Sr$_{4}$GaTaO$_{8}$ (space group Cmmm, #65), valence-band holes / HSE06+SOC / 900 K Seebeck coefficient when doped to 1e+18 carriers per cubic centimeter 782 μV K⁻¹ / 900 K Seebeck coefficient when doped to 1e+19 carriers per cubic centimeter 584 μV K⁻¹ / 900 K Seebeck coefficient when doped to 1e+20 carriers per cubic centimeter 386 μV K⁻¹ / 900 K Seebeck coefficient when doped to 1e+21 carriers per cubic centimeter 194 μV K⁻¹
Hg3S2F2 (space group I213), electrons / r²SCAN+SOC / 900 K Seebeck coefficient when doped to 1e+18 carriers per cubic centimeter -506 μV K⁻¹ / 900 K Seebeck coefficient when doped to 1e+19 carriers per cubic centimeter -310 μV K⁻¹ / 900 K Seebeck coefficient when doped to 1e+20 carriers per cubic centimeter -135 μV K⁻¹
CaSeO4 (space group I41/a), holes / r²SCAN+SOC (remark: The holes are so heavy that they may hop rather than move in bands, which the calculation assumes) / 900 K Seebeck coefficient when doped to 1e+18 carriers per cubic centimeter 900 μV K⁻¹ / 900 K Seebeck coefficient when doped to 1e+19 carriers per cubic centimeter 701 μV K⁻¹ / 900 K Seebeck coefficient when doped to 1e+20 carriers per cubic centimeter 503 μV K⁻¹ / 900 K Seebeck coefficient when doped to 1e+21 carriers per cubic centimeter 304 μV K⁻¹
sphalerite (ZnS), valence-band holes / r²SCAN+SOC / 900 K Seebeck coefficient when doped to 1e+18 carriers per cubic centimeter 740 μV K⁻¹ / 900 K Seebeck coefficient when doped to 1e+19 carriers per cubic centimeter 542 μV K⁻¹ / 900 K Seebeck coefficient when doped to 1e+20 carriers per cubic centimeter 345 μV K⁻¹ / 900 K Seebeck coefficient when doped to 1e+21 carriers per cubic centimeter 162 μV K⁻¹
Mg4P6N12Te (space group I-43m), electrons / r²SCAN+SOC / 900 K Seebeck coefficient when doped to 1e+18 carriers per cubic centimeter -649 μV K⁻¹ / 900 K Seebeck coefficient when doped to 1e+19 carriers per cubic centimeter -452 μV K⁻¹ / 900 K Seebeck coefficient when doped to 1e+20 carriers per cubic centimeter -268 μV K⁻¹ / 900 K Seebeck coefficient when doped to 1e+21 carriers per cubic centimeter -129 μV K⁻¹
rock-salt ScSb (space group Fm$\bar{3}$m, #225), CB electrons / HSE06+SOC / 900 K Seebeck coefficient when doped to 1e+18 carriers per cubic centimeter -15 μV K⁻¹ / 900 K Seebeck coefficient when doped to 1e+19 carriers per cubic centimeter -16 μV K⁻¹ / 900 K Seebeck coefficient when doped to 1e+20 carriers per cubic centimeter -16 μV K⁻¹ / 900 K Seebeck coefficient when doped to 1e+21 carriers per cubic centimeter -21 μV K⁻¹
YSc$_{3}$O$_{6}$ (space group Ia$\bar{3}$, #206), valence-band holes / r²SCAN+SOC / 900 K Seebeck coefficient when doped to 1e+18 carriers per cubic centimeter 822 μV K⁻¹ / 900 K Seebeck coefficient when doped to 1e+19 carriers per cubic centimeter 623 μV K⁻¹ / 900 K Seebeck coefficient when doped to 1e+20 carriers per cubic centimeter 425 μV K⁻¹ / 900 K Seebeck coefficient when doped to 1e+21 carriers per cubic centimeter 226 μV K⁻¹
Au$_{2}$SbS$_{2}$ (space group C2/m, #12), valence-band holes / r²SCAN+SOC (remark: The undoped crystal's own electrons and holes change the coefficient by 10 μV/K or more up to 10¹⁸ per cm³ at 600 K and up to 10¹⁹ at 900 K, and the second set's often at heavier doping and lower temperature too. Those values, of which some even have their sign reversed, hang on the gap, and on giving electrons and holes the same relaxation time. r2SCAN usually makes a gap too narrow. HSE06 gives these bands a gap of 1.18 eV) / 900 K Seebeck coefficient when doped to 1e+18 carriers per cubic centimeter -246 μV K⁻¹ / 900 K Seebeck coefficient when doped to 1e+19 carriers per cubic centimeter 362 μV K⁻¹ / 900 K Seebeck coefficient when doped to 1e+20 carriers per cubic centimeter 347 μV K⁻¹ / 900 K Seebeck coefficient when doped to 1e+21 carriers per cubic centimeter 167 μV K⁻¹